tetragonal SrNi2Sb2 in P4/nmm by GGA-PBEsol → cell volume per atom 20.1 Å^3/atom
SrAuP in P-6m2, (11-20) surface, 4.3 Å film by r²SCAN → surface formation energy 0.86 J/m^2
SnGeBi2Te5 in R3m, neutral Ge vacancy, 36-atom cell by HSE06 → theoretical widest band gap in the vicinity of the Fermi level 0.297 eV, theoretical gap between the highest occupied and lowest unoccupied levels 0.073 eV
monoclinic ScAlO3 in P21/m, (010)-oriented surface, 11.3-Å-thick slab by HSE06 → mean nearest-neighbour distance 1.825 Å, z_max − z_min of the slab's atomic positions 9.853 Å, shortest interatomic distance d_min 1.683 Å